Computed values

With r2SCAN, we obtain for LaPdGa (P-6m2, no. 187) a volume of 23.0 Å3/atom. With PBEsol, we obtain for Hf2CrMn (Fm-3m, no. 225) (-3% [111] uniaxial strain) a magnetic moment of 0.62 Bohr magnetons per atom. With r2SCAN, we obtain for CrCo3 (Pmmm) (remark: doubtful) a K0 of 210 GPa. With HSE06, we obtain for anti-ThCr2Si2-type Gd2BiO2 ((001) plane strained biaxially by +2%) a calculated band gap of 0.00 eV. Calculations on CrZn3 (I4/mmm) (spins alternating (110) planes) with PBEsol yield a volume of 13.5 Å3/atom. With rVV10, we obtain for C7H8N4S (P21) (-3% biaxial strain in the (001) plane) a calculated Eg^dir of 2.512 eV. With HSE06+D3(BJ), we obtain for PtPdSe3S (C2/m, no. 12) (P-1-ordered, unlike-pair fraction 46%) (remark: doubtful: the cells may differ in a second way, such as a distortion that only some of them made, so their differences needn't come from the stated change) a calculated band gap of 0.00 eV. Calculations on FeIr3Pd3 (Cm, no. 8) with PET-OMat-S (machine-learned potential) (remark: not the ground state) yield a K0 of 110 GPa. With PET-OMAD-S (machine-learned potential), we obtain for La4AgAuSn4 (Cm, no. 8) (remark: without LO-TO splitting) a highest Γ-point phonon frequency of 159 cm⁻¹. Calculations on rock-salt ZnS (Fm-3m) with AM05 yield a calculated band gap of 0.00 eV. As measured, ZnS (β (cubic)) has a band gap of 3.6 eV (direct). Calculations on HfZr2N (Immm) with r2SCAN yield a ΔEf of -1.05 eV/atom. With optPBE-vdW, we obtain for Co4Ni3Cu (P2/m) (+2% uniaxial strain along [010]) a DOS near EF (about ±0.2 eV) of 1.108 states/eV per atom, an electron spin polarization in an energy window around EF of -71.36 % and a largest on-site spin moment of 1.662 μB. Calculations on TiCr2VC2 (P63/mmc) (on the lattice of TiCr2AlC2) with r2SCAN (remark: doubtful) yield a calculated band gap of 0.00 eV. Calculations on Sc4CoCu2Ga (R-3m, no. 166) ((10-10) plane strained biaxially by +2.4%) with PET-OMat-S (machine-learned potential) yield a volume of 17.6 Å3/atom. With PET-OMat-S (machine-learned potential), we obtain for CsCl-type CoAl (remark: without LO-TO splitting) a highest Γ-point phonon frequency of 326 cm⁻¹. With LAK, we obtain for Rb2SiAsP (Ima2, no. 46) (fixed K2SiAsP cell) a calculated Eg^dir of 2.171 eV.